Computed values

PBEsol ΔSCF on r2SCAN+rVV10 geometries predicts that a surface Al atom (bonded to 6 O; 3.5 Å below the adsorbate-free surface's top heavy atom) beside intact adsorbed CH2 on a-Al2O3 (7.2 OH/nm²) (coverage 0.90 × 10¹⁴ cm⁻²) (remark: one small patch, and a learned potential made the glass; the surface is metastable, as it has a lower form; its calibration, in a metal, may not carry over; at best metastable, as a reacted form is lower; a bond of the surface opens) has an Al 2p3/2 BE (vs. E_vac of the adsorbate-free surface, one-point calibration to experiment) of 78.91 eV.